Calculated properties

When the reaction SiHCl3* → SiHCl2* + Cl* on Si-terminated C54-TiSi2(111) precovered with 3.7 N(CH3)2 per nm² (1.36 nm² cell) is calculated with optB88-vdW//rev-vdW-DF2 (remark: the same calculation in rev-vdW-DF2 missed its lab check on clean surfaces' barriers; the barrier may be too high, as the path starts above the reactants' lowest state; the surface itself rearranges; only an estimate, as no saddle converged; it binds differently on the clean surface), the ΔETS relative to the clean surface (gas-phase reference for both) is 0.39 eV.
When the reaction Ru(cymene)(tmm)* → Ru(cyclo[C(C(CH3)2)CHCHC(CH3)CHCH])(tmm)* + H* on Ru(0001) precovered with 1.9 tmm per nm² (1.59 nm² cell, cymene: p-cymene, tmm: trimethylenemethane) is calculated with rev-vdW-DF2 (remark: this method missed its lab check on clean surfaces' barriers; the barrier may be too high, as the path starts above the reactants' lowest state; it binds differently on the clean surface), the ΔETS relative to the clean surface (gas-phase reference for both) is 1.60 eV.
We ran optB88-vdW//rev-vdW-DF2 on the reaction Cu(acac)2* → Cu(CH3C(O)CHC(CH2)O)(acac)* + H* on Al-terminated θ-CuAl2(001) precovered with 1.6 CH3CH(CH2)CH3 per nm² (1.83 nm² cell, acac: acetylacetonate) (remark: the same calculation in rev-vdW-DF2 missed its lab check on clean surfaces' barriers; the surface itself rearranges; counts from the reactant's rearranged layer; the clean surface was searched harder than the layer; the clean surface's value is doubtful) and found that its ΔETS relative to the clean surface (gas-phase reference for both) is -0.60 eV.
When the reaction Rh(Me-amd)(CO)2* → Rh(CO)2* + Me-amd* on Rh(111) precovered with 5.7 NH per nm² (1.57 nm² cell, Me-amd: N,N'-dimethylacetamidinate) is calculated with optB88-vdW//rev-vdW-DF2 (remark: the same calculation in rev-vdW-DF2 missed its lab check on clean surfaces' barriers; the barrier may be too high, as the path starts above the reactants' lowest state; it binds differently on the clean surface), the ΔETS relative to the clean surface (gas-phase reference for both) is 1.31 eV.
We ran optB88-vdW//rev-vdW-DF2 on the reaction RuH2(PF3)4* → RuH2(PF3)3* + PF3* on Al-terminated RuAl(100) precovered with 4.3 C2H5 per nm² (1.61 nm² cell) (remark: the same calculation in rev-vdW-DF2 missed its lab check on clean surfaces' barriers; the barrier may be too high, as the path starts above the reactants' lowest state; the clean surface's value is doubtful) and found that its ΔETS relative to the clean surface (gas-phase reference for both) is 1.68 eV.
When the decomposition of surface-bound SiH₃Cl to surface-bound SiH₂Cl and H on Si-terminated IrSi(011) (b < a < c) bearing an F precoverage of 5.1 per nm² (1.57 nm² cell) is calculated with RPBE//rev-vdW-DF2 (remark: the clean surface's value is doubtful), the ΔETS relative to the clean surface (gas-phase reference for both) is 0.05 eV.
We ran RPBE//rev-vdW-DF2 on the reaction Ir(C2H4)2(Cp)* → Ir(C2H4)(Cp)* + C2H4* on Ir(211) precovered with 7.7 O per nm² (1.82 nm² cell) (remark: the clean surface was searched harder than the layer; it binds differently on the clean surface; the clean surface's value is doubtful) and found that its ΔETS relative to the clean surface (gas-phase reference for both) is 2.61 eV.
We ran rev-vdW-DF2 on the reaction TaF5* → TaF4* + F* on Si-terminated TaSi2(10-12) precovered with 13.8 H per nm² (1.53 nm² cell) (remark: this method missed its lab check on clean surfaces' barriers; the layer rearranges into a higher form than its reference, and a lower one may exist; it binds differently on the clean surface) and found that its ΔETS relative to the clean surface (gas-phase reference for both) is 0.60 eV.
We ran RPBE//rev-vdW-DF2 on the reaction Ni(CH2CHCH2)(Cp)* → Ni(cyclo[CCHCHCHCH])(CH2CHCH2)* + H* on Ni/Si-terminated NiSi(111) precovered with 1.7 CH2CHCH2 per nm² (1.16 nm² cell) (remark: the barrier may be far too high, as the path may not begin at the reactant's lowest pose; it binds differently on the clean surface) and found that its ΔETS relative to the clean surface (gas-phase reference for both) is 0.13 eV.
When the reaction Ni(EtCp)2* → Ni(EtCp)* + (EtCp)* on Al/Ni-terminated NiAl(110) precovered with 1.8 CH3CH(CH2)CH3 per nm² (1.64 nm² cell) is calculated with rev-vdW-DF2 (remark: this method missed its lab check on clean surfaces' barriers; DFT didn't follow the whole path; it binds differently on the clean surface; the clean surface's value is doubtful), the ΔETS relative to the clean surface (gas-phase reference for both) is 0.07 eV.
When the reaction Si3H8* → SiH3SiHSiH3* + H* on Si-terminated Mo3Si(110) precovered with 7.4 Br per nm² (1.35 nm² cell) is calculated with RPBE//rev-vdW-DF2 (remark: the saddle has no imaginary mode on a rigid slab; it binds differently on the clean surface), the ΔETS relative to the clean surface (gas-phase reference for both) is 2.93 eV.
When the reaction Ni(CH2CHCH2)(Cp)* → Ni(CH2CHCH2)* + (Cp)* on Si-terminated NiSi2(111) precovered with 5.2 I per nm² (1.15 nm² cell) is calculated with RPBE//rev-vdW-DF2 (remark: DFT didn't follow the whole path; it binds differently on the clean surface; the clean surface's value is doubtful), the ΔETS relative to the clean surface (gas-phase reference for both) is 2.06 eV.